Computed values

the second intermediate in the aqueous cleavage of the Si-Ge bond of SiH(GeH3)F-GeH3 (a cluster model of SiGe) by F⁻ (3 further explicit waters, etchant at 1 mol/L, associative path; at this point: with the bond broken and a new group on the center) was studied in B3LYP-D4/C-PCM, where its Si-Ge distance (bond to the leaving group) equals 3.977 Å.
the second transition state in the aqueous cleavage of the Si-Ge bond of Si(GeH3)(OH)2-GeH3 (a cluster model of SiGe) by HF2⁻ with NH4⁺ (3 further explicit waters, etchant at 1 mol/L, its parts already together, associative path; at this point: Si-Ge breaks) was studied in B3LYP-D4/C-PCM, where its Si-Ge distance (bond to the leaving group) equals 3.041 Å and its magnitude of the imaginary frequency equals 95 cm-1.
Within B3LYP-D4/C-PCM, the first transition state in the aqueous oxidation of the Si-Ge bond of Si(GeH3)(OH)2-GeH3 (a cluster model of SiGe) by H2O2 with HF (3 further explicit waters, etchant at 1 mol/L, its parts already together, multistep oxidation; at this point: Si-O forms and 3 H transfers) is found to have a Si-Ge distance (bond to the leaving group) of 2.394 Å, a magnitude of the imaginary frequency of 120 cm-1, a Si-O distance (forming bond) of 2.148 Å and an angle between the forming bond and the bond to the leaving group of 86 degrees.
Within B3LYP-D4/C-PCM, the first intermediate in the aqueous cleavage of the Si-Ge bond of SiH2(OH)-GeH3 (a cluster model of SiGe) by F⁻ (3 further explicit waters, etchant at 1 mol/L, associative path; at this point: adduct) is found to have a Si-Ge distance (bond to the leaving group) of 2.408 Å, a Si-F distance (new bond) of 1.867 Å and an angle between the new bond and the bond to the leaving group of 86 degrees.
Within B3LYP-D4/C-PCM, the first transition state in the aqueous oxidation of the Si-Ge bond of Si(GeH3)(OH)2-GeH3 (a cluster model of SiGe) by HOCl (3 further explicit waters, etchant at 1 mol/L, multistep oxidation; at this point: Si-O forms and H transfer) is found to have a Si-Ge distance (bond to the leaving group) of 2.408 Å, a magnitude of the imaginary frequency of 350 cm-1, a Si-O distance (forming bond) of 2.208 Å and an angle between the forming bond and the bond to the leaving group of 81 degrees.
the second transition state in the aqueous oxidation of the Si-Ge bond of Si(GeH3)(OH)2-GeH3 (a cluster model of SiGe) by peracetic acid with HF (3 further explicit waters, etchant at 1 mol/L, its parts already together, multistep oxidation; at this point: Ge-O forms, Si-Ge breaks and O-O breaks) was studied in B3LYP-D4/C-PCM, where its Si-Ge distance (bond to the leaving group) equals 2.461 Å and its magnitude of the imaginary frequency equals 372 cm-1.
the SiH2(GeH3)-GeH3 cluster model of SiGe at the second transition state of Si–Ge bond hydrolysis by liquid water (3 further explicit waters, in pure water, associative path; at this point: Si-Ge breaks) was studied in B3LYP-D4/C-PCM, where its Si-Ge distance (bond to the leaving group) equals 2.982 Å and its magnitude of the imaginary frequency equals 84 cm-1.